Q: What does rev-vdW-DF2 give for Al_4 cluster on 1L-WSe₂ (unreacted with the surface) (remark: the same calculation in r2SCAN+rVV10 missed its lab check)?
A: The energy of the heaped or upright form less the flat-lying form is 0.68 eV.

Task: estimate the r2SCAN+rVV10 result for Ir5 cluster adsorbed on clean RuO₂(110) (unreacted with the surface) (remark: this method missed its lab check; the slab's magnetism may be an artefact).
Answer: energy of the heaped or upright form less the flat-lying form -0.98 eV

Task: estimate the GGA-PBEsol result for Bi3 cluster adsorbed on the bare (100) surface of distorted cubic TaN (unreacted with the surface) (remark: the same calculation in r2SCAN+rVV10 missed its lab check; a soft, vacancy-free slab, unlike the real crystal).
Answer: energy of the heaped or upright form less the flat-lying form 1.59 eV

Q: What does r2SCAN+rVV10 give for W_3 adsorbed on a 2D h-BN monolayer (unreacted with the surface) (remark: this method missed its lab check)?
A: The energy of the heaped or upright form less the flat-lying form is 0.66 eV.

Q: What does HSE06+D3(BJ)//r2SCAN+rVV10 give for 2-atom Au cluster on a free-standing MoS₂ monolayer with 1/16 of the top-layer S atoms removed (unreacted with the surface) (remark: the same calculation in r2SCAN+rVV10 missed its lab check; only one of the forms has an atom in the vacancy)?
A: The energy of the heaped or upright form less the flat-lying form is -2.02 eV.

Task: estimate the r2SCAN+rVV10 result for a 4-atom Fe cluster on graphene (unreacted with the surface) (remark: this method missed its lab check).
Answer: energy of the heaped or upright form less the flat-lying form -0.76 eV

Task: estimate the r2SCAN+rVV10 result for cluster of 4 Pt atoms on Cu(100) (unreacted with the surface) (remark: this method missed its lab check; a larger cell may hold a lower, longer shape).
Answer: energy of the heaped or upright form less the flat-lying form 1.61 eV

Q: What does RPBE give for a cluster of 4 Mn atoms on the clean Ti termination of TiN(111) (unreacted with the surface) (remark: the same calculation in r2SCAN+rVV10 missed its lab check; the slab's magnetism may be an artefact)?
A: The energy of the heaped or upright form less the flat-lying form is 1.20 eV.

Task: estimate the HSE06+D3(BJ)//r2SCAN+rVV10 result for a 4-atom Ni cluster on Si(111), with one CH3 on each top Si atom (unreacted with the surface) (remark: the same calculation in r2SCAN+rVV10 missed its lab check; may include a change of the surface itself; an atom lies within the surface; the flat form isn't level).
Answer: energy of the heaped or upright form less the flat-lying form 0.34 eV

Q: What does RPBE give for cluster of 6 Cu atoms on Ru(0001) (unreacted with the surface) (remark: the same calculation in r2SCAN+rVV10 missed its lab check)?
A: The energy of the heaped or upright form less the flat-lying form is 0.80 eV.

Task: estimate the r2SCAN+rVV10 result for cluster of 5 Al atoms on Ti(0001) (unreacted with the surface) (remark: this method missed its lab check; a larger cell may hold a lower, longer shape; the slab's magnetism may be an artefact).
Answer: energy of the heaped or upright form less the flat-lying form 1.34 eV

Q: What does r2SCAN+rVV10 give for a 2-atom W cluster on monolayer 1T-HfS2 (unreacted with the surface) (remark: this method missed its lab check; rests on an intact structure that is metastable against reacting with the surface)?
A: The energy of the heaped or upright form less the flat-lying form is 0.66 eV.

Q: What does r2SCAN+rVV10 give for the Ir_n cluster (n = 5) on silylated α-cristobalite SiO₂(101) (OSiMe3 coverage 2.4 nm⁻², OH coverage 2.4 nm⁻²) (unreacted with the surface) (remark: this method missed its lab check; may include a change of the surface itself; an atom lies within the surface; rests on an intact structure that is metastable against reacting with the surface; the flat form isn't level)?
A: The energy of the heaped or upright form less the flat-lying form is -0.10 eV.

Task: estimate the GGA-PBEsol result for cluster of 6 Zn atoms on W(110) (unreacted with the surface) (remark: the same calculation in r2SCAN+rVV10 missed its lab check; a larger cell may hold a lower, longer shape).
Answer: energy of the heaped or upright form less the flat-lying form 1.09 eV

Task: estimate the r2SCAN+rVV10 result for Pd6 cluster adsorbed on clean GaN(101̄0) (unreacted with the surface) (remark: this method missed its lab check; a larger cell may hold a lower, longer shape).
Answer: energy of the heaped or upright form less the flat-lying form 0.12 eV

Task: estimate the rev-vdW-DF2 result for Ir_6 cluster on 1L-WS₂ (unreacted with the surface) (remark: the same calculation in r2SCAN+rVV10 missed its lab check).
Answer: energy of the heaped or upright form less the flat-lying form -1.01 eV